DFT (r2SCAN) predicts that rhombohedral scandium magnesium hydride (ScMgH4) [R-3m] has a ΔEf of -0.46 eV per atom. DFT (r2SCAN) gives trigonal titanium nitride (Ti3N) [P-31m] a ΔEf of -1.04 eV per atom. DFT (PBE) predicts that orthorhombic HfTeCl2 [Immm] has a ΔEf of -1.24 eV per atom. DFT (PBEsol) gives orthorhombic LaAc3Ni2Pd2 intermetallic [Pmm2] a ΔEf of -0.49 eV per atom.